## bare rutile TiO2(110), surface Ti atom (bonded to 5 O, and to S of the adsorbate; 1.0 Å below the adsorbate-free surface's top heavy atom) beside the adsorbed product of the step H2S → SH* + H* (H2S dissociates at a bond to H), coverage 0.87 per nm²
r2SCAN on r2SCAN+rVV10 geometries results
remark: the product may have lower forms
Bader effective charge of titanium in the ground state: 2.23 e
Bader atomic charge q(Ti) in the core-hole final state, hole charge counted: 1.99 e